InAl2Sb3 in P3m1, trigonal
functional: DFT (PBE)
lattice constant a: 4.500 Å
lattice constant c: 11.02 Å
density: 4.591 g/cm³
mean distance to the nearest neighbour: 2.720 Å

BaMoS4 in I4_1/a, tetragonal
functional: HSE06@PBE
calculated smallest direct gap: 2.115 eV

YScIn2N4 in Cm
functional: GW (G0W0@PBEsol)
calculated smallest direct gap: 1.849 eV

MnPtIn in P6_3/mmc, hexagonal
functional: DFT-LDA
calculated band gap: 0.00 eV

AlCu in R-3m, rhombohedral
functional: DFT-LDA
density of states within about 0.2 eV of the Fermi level: 0.331 states/eV per atom

GeTeSe4 in Cmmm
functional: DFT (PBE)
density of states within about 0.2 eV of the Fermi level: 0.611 states/eV per atom

Ni6Si2Ge in P-6, hexagonal, at 20 GPa
functional: PW91
density of states within about 0.2 eV of the Fermi level: 0.394 states/eV per atom

GaAlBi2 in P3m1, trigonal, -1.6% uniaxial strain along [0001]
functional: rSCAN
remark: doubtful: the k-mesh, or the interpolation on it, may be too coarse
density of states within about 0.2 eV of the Fermi level: 0.025 states/eV per atom

Sc3InN4 in Pmmm
functional: DFT (PBE)
lattice constant a: 3.237 Å
lattice constant b: 4.576 Å
lattice constant c: 6.441 Å
density: 5.322 g/cm³
mean distance to the nearest neighbour: 2.261 Å
shortest distance from Sc to its first shell of neighbours: 2.229 Å

Hf3NbO8 in Pmm2, orthorhombic
functional: DFT (PBEsol)
density: 9.804 g/cm³
mean distance to the nearest neighbour: 2.048 Å
lattice constant a: 3.551 Å
lattice constant b: 7.088 Å
lattice constant c: 5.089 Å
mean distance from the Nb site to its 4 nearest neighbours: 2.034 Å

MnB2ZrO6 in R-3, rhombohedral
functional: DFT (PBE)
volume: 10.6 Å³ per atom

Fe in Fm-3m, cubic
functional: DFT (PBEsol)
remark: doubtful
Poisson's ratio (Hill average): 0.246
longitudinal speed of sound in a polycrystal: 7.832 km/s
transverse speed of sound in a polycrystal: 4.544 km/s
elastic Debye temperature: 699.5 K
lab value: Fe (Im-3m): longitudinal speed of sound = 5940 m/s (298 K), transverse speed of sound = 3.23 km/s (293 K, isotropic solid), Debye temperature = 467 K (bulk Fe, approximate value); Fe (α, Im-3m): Poisson's ratio = 0.28 (293 K)

Zr2GeSiO8 in I-4, tetragonal
functional: HSE06@PBE
calculated band gap: 6.21 eV

TlVO3 in Pbcm
functional: PBE+U
largest spin moment on one atom: 0.000 μB

Ti2BiAlO6 in P4/mmm, tetragonal, at 5 GPa
functional: BLYP
density of states within about 0.2 eV of the Fermi level: 0.090 states/eV per atom

rock-salt CdTe in Fm-3m, cubic
functional: DFT (PBEsol)
density of states within about 0.2 eV of the Fermi level: 0.437 states/eV per atom
mean Fermi velocity: 5.816 10⁵ m/s
shear modulus (Hill average): 21.78 GPa
Young's modulus (Hill average): 57.95 GPa
elastic constant C11: 103.9 GPa
elastic constant C12: 33.43 GPa
lab value: CdTe (F-43m): shear modulus = 13.9 GPa (polycrystal); CdTe (zincblende, F-43m): Young's modulus = 37 GPa

InGaSSe, two-dimensional (2D) nanosheet
functional: DFT (PBEsol)
lattice constant a: 3.790 Å
mean distance to the nearest neighbour: 2.493 Å
height between the outermost atoms: 4.993 Å

TiOsTe in F-43m, cubic
functional: DFT (PBEsol)
Poisson's ratio (Hill average): 0.334
longitudinal speed of sound in a polycrystal: 4.954 km/s
transverse speed of sound in a polycrystal: 2.471 km/s
elastic Debye temperature: 310.1 K

cubic KMnF3, -1% biaxial strain in the (001) plane
functional: BLYP
net moment: 0.00 μB per atom

MgO in Fm-3m, cubic, -1.5% uniaxial strain along [111]
functional: B3LYP
calculated smallest direct gap: 6.686 eV
lab value: unstrained MgO (magnesia, Fm-3m): band gap = 7.8 eV

L12 ZrIr3 in Pm-3m
functional: PET-OMat-S (machine-learned potential)
remark: without LO-TO splitting
top optical phonon: 199 cm⁻¹

Fe3MnPtNi in P4mm, tetragonal
functional: DFT (PBEsol)
remark: doubtful
net moment: 1.01 μB per atom

Hf2Ti3N5 in R-3m, rhombohedral, +1% biaxial strain in the (0001) plane
functional: DFT (PBE)
lattice constant a: 3.140 Å
lattice constant c: 37.31 Å
density: 8.922 g/cm³
mean distance to the nearest neighbour: 2.187 Å
shortest distance from N to its first shell of neighbours: 2.144 Å
longest distance from N to its first shell of neighbours: 2.228 Å

MnPtNi2 in Pmm2, orthorhombic
functional: DFT (PBEsol)
energy of formation: -0.06 eV per atom